Calculated properties

- Ni-Pd-Pt compound Ni4PdPt (Amm2): GGA-PBEsol phonon-limited electrical resistivity at 300 K in the lowest-resistivity direction 3.48 μΩ-cm, average current spin polarisation with electron–phonon scattering alone 67 %, abs(mean current spin polarization), e–ph scattering only 67 %, largest phonon-limited transport spin polarisation along any direction 71 %